{"compound": "RhCl₃ + SiH₃ → RhCl₂ + SiH₃Cl TS (abstraction, gas phase)", "system": "along the doublet reaction coordinate", "method": "ωB97X-D3(BJ)", "magnitude of ν_imag [cm^-1]": 136, "rhodium–silicon interatomic distance for the additional bond joining the reactants [Å]": 2.58, "Mayer bond order for the additional inter-reactant Rh-Si bond": 0.44, "sum of Hirshfeld atomic charges Σq over the fragment from reactant 1 [e]": -0.09, "Nα − Nβ on the first reactant fragment": 1.01}
{"compound": "otherwise H-terminated Si(110)", "system": "band of the umbrella of CH3 bonded to Si (one mode per cell) at the reacting site before the step SiH2CH3* → SiH* + CH4(g) (at two bonded surface atoms (Si-SiH2CH3 and Si-H)), computational cell 1.3 nm² in area", "method": "GGA-PBEsol", "harmonic normal-mode frequency [cm^-1]": 1204}
{"compound": "SiO2 on Si(110) (model 2)", "system": "Si atom (bonded to 1 H at 1.49 Å and 3 Si at 2.28 to 2.34 Å; 2.1 Å into the Si from the interface) in a stack", "method": "r²SCAN ΔSCF on HSE06 geometries", "remark": "atoms' shifts narrowly missed their lab check; one small model of the interface; the frozen core made Si's shifts 12% too large in test molecules", "ΔEB(Si 2p) referenced to the average line position inside the silicon [eV]": -0.02}
{"compound": "gaseous AlCl3(CO)", "system": "name: carbonyltrichloroaluminium", "method": "ωB97M-V//ωB97X-D3(BJ)", "carbon 2p content of the orbital containing the added electron in the relaxed negative ion [%]": 56, "oxygen 2p content of the orbital containing the added electron in the relaxed negative ion [%]": 27, "chlorine 3p content of the orbital containing the added electron in the relaxed negative ion [%]": 6, "fraction of the relaxed anion's excess-electron orbital outside the occupied free-atom shells [%]": 6, "√⟨r²⟩ of the excess-electron orbital at the anion's equilibrium structure [Å]": 1.6}